{"formula": "β-Si3N4(0001) with 6.0 NH2 and 6.0 NH per nm²", "case": "band of the N-C stretch of CH2 bonded to C and N (mixed with the N-C stretch of CH3 bonded to N; the higher in wavenumber of 2 such; 3 modes per cell) at the reacting site after the step N-H* + Hf(NEtMe)4 → N-Hf(NEtMe)3* + HNEtMe, 1.5 nm² cell", "xc": "DFT-PBEsol", "remark": "such values missed their lab check in r2SCAN+rVV10; the product may have lower forms", "intensity-weighted mean harmonic frequency [1/cm]": 1148}
{"formula": "Ti2AlC", "sg": "P63/mmc", "case": "F migration by the interstitial mechanism, at the highest saddle for diffusion within the (001) plane, F next to 1 Al and 1 Ti, host Al displaced off the lattice sites", "xc": "DFT-r2SCAN", "lower F vibrational frequency ħω normal to the jump path in a rigid host lattice [meV]": 14, "energy ħω of the higher of the two F modes transverse to the diffusion path (frozen lattice) [meV]": 64}